Calculated properties

formula, symmetry, functional, "near-Fermi-level density of states (DOS, window half-width ≈ 0.2 eV) [states/eV per atom]"
silver hydride, "P6₃/mmc, no. 194", PBEsol, 0.132
Ge2SSe2Te, P3m1, HSE12s, 0.368